1T-TaS2 (P-3m1): theory against experiment

Density. Calculations give 7.07 g/cm³ with optB86b-vdW, 6.64 g/cm³ with r2SCAN meta-GGA, 6.97 g/cm³ with r2SCAN+rVV10, 6.87 g/cm³ with r2SCAN+D4, 7.013 g/cm³ with r2SCAN+D3(BJ), 7.15 g/cm³ with vdW-DF3-opt2, 6.801 g/cm³ with rVV10, 7.08 g/cm³ with rev-vdW-DF2, 7.24 g/cm³ with vdW-DF-cx and 7.341 g/cm³ with PBE+D3(BJ). Measurements give 7.16 g/cm³ (1s, x-ray) and 7.1 g/cm³ (1s, pycnometry).